Simulation summary

## low-density a-InGaZnO4 (ρ = 5.53 g/cm³), O atom (bonded to 2 Ga and 1 Zn; 3.17 Å from the defect) (the higher in shift of 2 such) at an O vacancy (charge +2; the missing O was bonded to 1 In and 2 Ga; nearest metals In at 2.3 Å, Ga at 2.5 Å, Zn at 2.9 Å, Ga at 3.1 Å and Ga at 3.5 Å)
r²SCAN results
remark: not checked against measurements; a learned potential made the glass; without the cell's charged background, about 0.2 eV higher per unit of positive charge; with the core hole its sign may differ
initial-state ΔBE(O 1s) vs. the O mean in the defect-free film: 0.44 eV
O 1s BE shift (initial state only, same atom, defective minus pristine): 0.14 eV